Formula & Case & Method & Remark & Result \\
\hline
SiO$_2$(101) (α-cristobalite, single SiOH: 4.9 nm⁻²) & C atom (in C3H9O2Si; bonded to 3 H and O; one of 2 alike) of the adsorbed product of the step O-H* + SiMe(OMe)3 → O-SiMe(OMe)2* + MeOH, adsorbed at a surface density of 0.61 × 10¹⁴ per cm² & r²SCAN ΔSCF on r²SCAN+rVV10 geometries & not checked against measurements; the product may have lower forms & core-level C 1s binding-energy shift (relative to C bonded to 3 H and O in gaseous SiMe(OMe)3) 0.19 eV; initial-state part of the C 1s shift (relative to C bonded to 3 H and O in gaseous SiMe(OMe)3) 0.86 eV; final-state (screening) part of the C 1s shift (relative to C bonded to 3 H and O in gaseous SiMe(OMe)3) -0.67 eV \\
OH-terminated m-HfO$_2$(-111) (terminal OH: 2.3 nm⁻², bridging OH: 2.3 nm⁻²) & C atom (in C12H30N4W; bonded to 3 H and C; 2.4 Å above the adsorbate-free surface's top heavy atom; one of 3 alike) of reacted W(NtBu)2(NMe2)2 (turned into C12H31N4OW (with OH from the slab, on Hf and O)), adsorbed at a surface density of 0.57 × 10¹⁴ per cm² & HSE06 ΔSCF on r²SCAN+rVV10 geometries & not checked against measurements; other products may be lower & core-level C 1s binding-energy shift (relative to C bonded to 3 H and C in gaseous W(NtBu)2(NMe2)2) -0.56 eV \\
amorphous Al$_2$O$_3$ bearing 7.2 OH groups per square nanometer & C atom (bonded to 3 H and C; one of 9 alike) of intact adsorbed Ta(NtBu)(NEt2)3, adsorbed at a surface density of 0.45 × 10¹⁴ per cm² & HSE06 ΔSCF on r²SCAN+rVV10 geometries & not checked against measurements; one small patch, and a learned potential made the glass; the surface is metastable, as it has a lower form; at best metastable, as a reacted form is lower & core-level C 1s binding-energy shift (relative to C bonded to 3 H and C in gaseous Ta(NtBu)(NEt2)3, a mean over 9 such atoms) -0.47 eV \\